Simulation summary

Compound, Space group, System, Method, Result, expt.
monoclinic Hf4Cs8Se11, C2, no spin, r²SCAN+rVV10, volume 37 Å³/atom, -
hexagonal Zr2SiN, P6_3/mmc, -, r²SCANh, net moment 0.0 μB/atom, -
tetragonal ZnMgTe2, P-4m2, Au_{Zn}, "r²SCAN+rVV10, against HSE06's band edges", "defect's acceptor level, above the valence-band top 0.88 eV; defect's deepest level, from the nearer band edge 0.88 eV", -
tetragonal ThSiTe, I4/mmm, -, DFT-r2SCAN, net moment 0.0 μB/atom, -
Zr2InN, P63/mmc, -, DFT-r2SCAN, density 7.40 g/cm³; energy above competing phases -18 meV/atom; cohesive energy 5.87 eV/atom; states at Fermi level 0.40 per eV per atom, density 7.53 g/cm³ (theoretical density from lattice parameters)
tetragonal Pb2Pt, I4/mcm, (211) surface plane, DFT-PBEsol, surface energy 0.5 J/m2, -
Al27As26N, P1, -, DFT-HSE06, calculated band gap 2.0 eV, -
rhombohedral IrRu2Ba3O9, R-3m, -, DFT-r2SCAN, density 7.55 g/cm³; energy above competing phases -11 meV/atom; cohesive energy 5.41 eV/atom; states at Fermi level 0.19 per eV per atom, -